Calculated properties

formula	system	functional	remark	isotropic hyperfine interaction constant A$_{iso}$ for ⁸⁷Sr [MHz]	axial part (A∥ − A$_{iso}$)/2 of the ⁸⁷Sr hyperfine interaction [MHz]
hexagonal lanthanum oxide	Al–Sr complex (Al$_{\mathrm{La}}$–Sr$_{\mathrm{La}}$), charge 0, spin 1/2, about C1 symmetry, nucleus: Sr with 6 O at 2.39 to 2.81 Å, part of the defect, 5.46 Å from the atom with the most spin	DFT-HSE06	a lower, rearranged state exists; the isotropic part lacks core polarization	0.23	-0.06
tetragonal strontium titanate	F–Mg complex (F$_{\mathrm{O}}$–Mg$_{\mathrm{Ti}}$), charge 0, spin 1/2, on the O site with 4 Sr and 2 Ti at a mean 2.49 Å, about C1 symmetry, nucleus: Sr with 11 O at 2.61 to 2.92 Å and 1 F at 2.97 Å, 2.72 Å from the atom with the most spin	PBEsol on HSE06 geometries	this charge is never the stable one; some of the distortion may be the host's own; the isotropic part lacks core polarization	2.27	-0.18